Computed values

orthorhombic AsCu₄Hf₄P₃Si₂Sn₂ (Fmm2) | r²SCAN | formation energy from the elements: -0.52 eV per atom
AuCaZn₂, (010)-cut slab, film thickness ~10 Å, plane indexed on the ordered lattice, Li replacing the outermost Ca atoms | WC (remark: doubtful) | density of states within about 0.2 eV of the Fermi energy: 0.373 states/eV per atom
NbRh2Al3 (P4/mmm), (110) surface, 10.4 Å film | r²SCAN | density of states within about 0.2 eV of the Fermi energy: 0.561 states/eV per atom
(101)-oriented tetragonal Al₂CuIrRu₂ surface (P4/mmm), slab thickness = 8.4 Å | LDA (remark: doubtful: it includes the strain energy of another functional's geometry) | γ_surf: 2.79 J/m²
(010)-oriented monoclinic La₆Ru₂Zn surface (C2/m), slab thickness = 10.5 Å | HSE | work function Φ: 2.91 eV
GaTaO4 (Pbcn), (010) surface, 17.4 Å film | HISS | E_vac − E_VBM: 8.84 eV
skutterudite BaFe₄Sb₁₂, Sb_Fe⁰, supercell size: 34 atoms | r²SCAN+SOC | density of states within about 0.4 eV of the Fermi energy: 0.275 states/eV per atom | net spin magnetization integrated over the cell: 1.033 μB | largest atomic spin magnetic moment: 0.522 μB | maximum absolute site-resolved orbital moment m_orb: 0.054 μB
Sc2Se3 (R-3m), sheet, 3 layers | r²SCAN+D3(BJ) | E_vac − E_VBM: 6.58 eV